Cs2 P1 Se5 (No. 2) by the Bethe-Salpeter equation for an X-ray absorption spectrum (on r²SCAN's bands) => cross-section at the first peak of the P K edge by the Bethe-Salpeter equation 0.57 Mb
As1 La1 P4 (No. 11) by the Bethe-Salpeter equation for an X-ray absorption spectrum (on r²SCAN's bands) => cross-section at the first peak of the P K edge by the Bethe-Salpeter equation 0.27 Mb
Ba3 P4 (No. 43) by the Bethe-Salpeter equation for an X-ray absorption spectrum (on r²SCAN's bands) (remark: at one of P's 2 sites) => cross-section at the first peak of the P K edge by the Bethe-Salpeter equation 0.27 Mb
Al2 Na2 O12 P2 S1 (No. 9), element: P by the Bethe-Salpeter equation for an X-ray absorption spectrum (on r²SCAN's bands) (remark: at one of P's 2 sites) => cross-section at the first peak of the P K edge by the Bethe-Salpeter equation 1.28 Mb
K2PdP2 (Cmcm) by the Bethe-Salpeter equation for an X-ray absorption spectrum (on r²SCAN's bands) => cross-section at the first peak of the P K edge by the Bethe-Salpeter equation 0.33 Mb
Ge1 O8 P2 Zn1 (No. 154), element: P by the Bethe-Salpeter equation for an X-ray absorption spectrum (on r²SCAN's bands) => cross-section at the first peak of the P K edge by the Bethe-Salpeter equation 0.79 Mb
α-BaZr(PO4)2 (C2/m) by the Bethe-Salpeter equation for an X-ray absorption spectrum (on r²SCAN's bands) => cross-section at the first peak of the P K edge by the Bethe-Salpeter equation 0.18 Mb
Cs2 O7 P2 Sr1 (No. 15) by the Bethe-Salpeter equation for an X-ray absorption spectrum (on r²SCAN's bands) => cross-section at the first peak of the P K edge by the Bethe-Salpeter equation 0.68 Mb
Ag1 P1 S3 (No. 12) by the Bethe-Salpeter equation for an X-ray absorption spectrum (on r²SCAN's bands) => cross-section at the first peak of the P K edge by the Bethe-Salpeter equation 0.53 Mb
Cu3 K3 P2 (No. 166) by the Bethe-Salpeter equation for an X-ray absorption spectrum (on r²SCAN's bands) => cross-section at the first peak of the P K edge by the Bethe-Salpeter equation 0.23 Mb
F2 N1 P1 (No. 36) by the Bethe-Salpeter equation for an X-ray absorption spectrum (on r²SCAN's bands) => cross-section at the first peak of the P K edge by the Bethe-Salpeter equation 0.76 Mb
Mg2Si2As3P (C2) by the Bethe-Salpeter equation for an X-ray absorption spectrum (on r²SCAN's bands) => cross-section at the first peak of the P K edge by the Bethe-Salpeter equation 0.24 Mb